formula  case  theory  remark  intrinsic-atomic-orbital (IAO) charge of Hf (ground state) [e]
amorphous HfO2/amorphous Al2O3 heterostructure  Hf atom (bonded to 6 O at 2.08 to 2.76 Å and 1 Al at 3.09 Å; 2.1 Å from the defect's centre; 0.4 Å into the amorphous HfO2 from the interface) at an O vacancy (charge -2; 0.5 Å into the amorphous Al2O3 from the interface) in a stack  hybrid DFT (HSE06)  one small model of the interface  1.16